Task: estimate the r2SCAN+DMFT at 600 K with J = 0.93 eV and no U on the anions result for monoclinic RuNiLaSrO6 (space group Pc, no. 7) (j: 0.93, double counting: following, bands: r2scan, kelvin: 600, wavelength: 633).
Answer: paramagnetic gap from the DMFT optics calculation 1.2 eV, reflectance at a wavelength of 633 nm from dynamical mean-field theory 18 %, optical absorption coefficient α at λ = 633 nm (DMFT) 3.7 per μm, E(α = 5 μm⁻¹) in DMFT (insulator) 1.4 eV and α_sol (200 nm insulator film, DMFT) 50 %